crystal  space group  theory  result
LaCuGa2  No. 63  DFT-r2SCAN  unscreened free-carrier plasma energy ħω_p 3.04 eV; unscreened plasma energy (minimum over polarisation directions) 2.78 eV; lowest-energy plasmon 13.10 eV; solar energy absorption of an opaque layer 41 %; T_vis of a 10 nm film 17 %; spectral extent of optical hyperbolicity 0.00 eV
PdPtCu  No. 107  DFT-r2SCAN  unscreened free-carrier plasma energy ħω_p 6.33 eV; unscreened plasma energy (minimum over polarisation directions) 5.41 eV; −ε1/ε2 at 633 nm 0.77; solar energy absorption of an opaque layer 27 %; T_vis of a 10 nm film 24 %; spectral extent of optical hyperbolicity 0.00 eV
AgAu2Al2  No. 2  DFT-r2SCAN  unscreened free-carrier plasma energy ħω_p 5.65 eV; unscreened plasma energy (minimum over polarisation directions) 5.03 eV; lowest-energy plasmon 11.77 eV; −ε1/ε2 at 633 nm 0.28; solar energy absorption of an opaque layer 32 %; T_vis of a 10 nm film 18 %
Ti3NbN  C2/m  DFT-r2SCAN  unscreened free-carrier plasma energy ħω_p 2.68 eV; unscreened plasma energy (minimum over polarisation directions) 2.41 eV; lowest-energy plasmon 17.34 eV; −ε1/ε2 at 633 nm 0.08; solar energy absorption of an opaque layer 40 %; T_vis of a 10 nm film 22 %